Crystal; Case; Functional; Remark; log10[uptake rate on W(110) / uptake rate on SiO2] at 150 °C
clean tungsten (110) versus OH-terminated amorphous SiO2 (4.1 OH/nm²); "initial uptake of HfCl4 after the inhibitor CF3COOH (100 Pa; a layer with a one-molecule gap in each cell wherever it stays), precursor at 10 Pa"; transition-state theory on rev-vdW-DF2//r²SCAN+rVV10 (no better than guessing on published processes); "this method missed its lab check on sticking probabilities; first steps on ideal surfaces, not a film's selectivity; one patch of a glass that a learned potential made; the slab has a lower form; this approach missed its lab check on selectivity; uptake on W(110) is rough"; 0.1